[MACE-MPA-0 (machine-learned potential)] ordered Sn₀.₅Ge₀.₅Te [Cm, No. 8], shear strain of +2.4% between the [001] and [010] directions: energy relative to the unstrained cell = 1.146 meV/atom, shear stress = 0.493 GPa
[GGA-PBE] SnGeSi2O8 [P1], +1.6% uniaxial strain along [001], other dimensions held: energy relative to the unstrained cell = 1.332 meV/atom, uniaxial stress, positive in tension = 1.859 GPa
[GFN1-xTB (tight binding)] AlB7N8 [Cm], +3% biaxial strain in the (001) plane: energy relative to the unstrained cell = 26.85 meV/atom, mean in-plane stress, positive in tension = 20.91 GPa
[r²SCAN] PbZnSnSe₄ [I4̄, No. 82], -1% [001] uniaxial strain: energy relative to the unstrained cell = 0.239 meV/atom, uniaxial stress, positive in tension = -0.245 GPa
[PET-MAD-S 1.6 (machine-learned potential)] pre-perovskite PbTiO3 [I4/m], -1.5% biaxial strain in the (001) plane: energy relative to the unstrained cell = 2.027 meV/atom, mean in-plane stress, positive in tension = -1.512 GPa
[LDA] ordered Sn₀.₅Ge₀.₁Si₀.₄ [Imm2, No. 44], biaxial ε∥ = -1%, (001) plane: energy relative to the unstrained cell = 1.887 meV/atom, mean in-plane stress, positive in tension = -1.092 GPa
[PET-OMat-S (machine-learned potential)] Ru₂CoNiAl₄ [R3̄m, No. 166], +1.2% [0001] uniaxial strain: energy relative to the unstrained cell = 1.603 meV/atom, uniaxial stress, positive in tension = 3.322 GPa
[RPBE] SnGeSi4O12 [C2], -2.4% biaxial strain in the (001) plane (remark: doubtful: it includes the strain energy of another functional's geometry): energy relative to the unstrained cell = 7.024 meV/atom
[PET-OMat-S+D3(BJ) (machine-learned potential)] In4Ga2P3As3 [Cm], +3% biaxial strain in the (001) plane: energy relative to the unstrained cell = 17.38 meV/atom, mean in-plane stress, positive in tension = 3.559 GPa
[EAM (force field)] FePtNi₃ [I4mm, No. 107], biaxial ε∥ = -2%, (001) plane: energy relative to the unstrained cell = 1.434 meV/atom, mean in-plane stress, positive in tension = -1.215 GPa
[MACE-MPA-0 (machine-learned potential)] ordered Sn₀.₅Ge₀.₂₅Si₀.₂₅O₂ [Cmmm, No. 65], biaxial ε∥ = -0.5%, (010) plane: energy relative to the unstrained cell = 1.039 meV/atom, mean in-plane stress, positive in tension = -3.170 GPa
[EAM (force field)] Fe₇Ni [C2/m, No. 12], +1.6% strain along [100], no Poisson relaxation: energy relative to the unstrained cell = 3.323 meV/atom, uniaxial stress, positive in tension = 5.556 GPa
[SevenNet-l3i5 (machine-learned potential)] PdNi₂ [Immm, No. 71], (010) biaxial strain, ε∥ = +2%, ε⊥ = 0: energy relative to the unstrained cell = 10.70 meV/atom, mean in-plane stress, positive in tension = 6.489 GPa
[PET-MAD-S 1.6+D3(BJ) (machine-learned potential)] Bi2Sb2Se3Te3 [Cm], -1.5% biaxial strain in the (001) plane: energy relative to the unstrained cell = 2.031 meV/atom, mean in-plane stress, positive in tension = -0.722 GPa
[GGA-PBEsol] Lu₄ScGaAl₂O₁₂ [R3, No. 146], -1.2% [11̄00] uniaxial strain: energy relative to the unstrained cell = 1.183 meV/atom, uniaxial stress, positive in tension = -2.759 GPa
[GFN1-xTB (tight binding)] Ga₂AlP₃ [P3m1, No. 156], shear strain of +1.2% between the [112̄0] and [11̄00] directions: energy relative to the unstrained cell = 0.407 meV/atom, shear stress = 0.497 GPa